1. Pm-3m MgAu(110) on Fm-3m CrN(100): r2SCAN+rVV10 with HSE06 band edges (remark: this method failed a lab check: a barrier's change between two metals on one substrate) electron barrier 0.63 eV, hole barrier 0.98 eV
2. trigonal Cs2PtC2(10-10) on an orthorhombic ZrO2(210) substrate: r2SCAN+rVV10 with HSE06 band edges valence offset (film less substrate) 2.83 eV, conduction offset (film less substrate) -1.16 eV
3. orthorhombic Al2TiO5(010) with a cubic Ag(110) overlayer: r2SCAN+rVV10 shortest distance across 2.26 Å, interface dipole -0.52 eV
4. Fd-3m HfW2(100) on Fm-3m MgS(100): r2SCAN+rVV10 shortest distance across 2.57 Å, interface dipole 1.08 eV
5. Fm-3m HfO2(110) on Im-3m Mo(110): r2SCAN+rVV10 (remark: this method missed its lab check) static permittivity of the film's bulk crystal along the normal 31.9, electronic permittivity of the film's bulk crystal along the normal 4.93
6. largely disordered CaTi on amorphous Al2O3 with 2 O/nm² between them: r2SCAN meta-GGA (remark: a learned potential made the glass; this method failed its lab check) effective work function 3.467 eV
7. AgMg(110) on top of TiAl-ended Ti3AlC(001): r2SCAN+rVV10 work of separation 2.06 J/m², work of adhesion (at most twice the metal's surface energy) 2.06 J/m², contact angle 27 degrees, spacing 2.39 Å
8. Fm-3m NaBr(110) on P4/mmm K2PdCl4(201): r2SCAN+rVV10 with HSE06 band edges valence offset (film less substrate) -0.02 eV, conduction offset (film less substrate) 2.27 eV
9. Cl in an interstitial site at the interface between NiSi2(110) and the Si(110) substrate, incorporated dose: 1.59x10^14 at/cm2: HSE06 hybrid DFT (remark: another sort of site lies lower; an idealized interface; the same calculation in r2SCAN failed its lab check) energy relative to the main interface site (as an interstitial, in the interior of Si) 0.89 eV, energy relative to the main interface site (in place of Si, in the first atomic layer of Si) -0.97 eV, energy relative to the main interface site (as an interstitial, in the interface) 0.00 eV, energy relative to the main interface site (as an interstitial, in the interior of NiSi2) 3.32 eV
10. P-3m1 Ta2C(0001) on F-43m CdS(111)A: r2SCAN+rVV10 (remark: this method failed a lab check: work of separation) work of separation 3.16 J/m²
11. orthorhombic Sr2GeSe4(010) with a cubic LuPd(110) overlayer: r2SCAN+rVV10 (remark: this method failed a lab check: work of separation) work of separation 1.61 J/m²
12. orthorhombic Li3PO4(100) on a trigonal BaZnO2(0001) substrate: r2SCAN+rVV10 with HSE06 band edges valence offset (film less substrate) -1.68 eV, conduction offset (film less substrate) 2.31 eV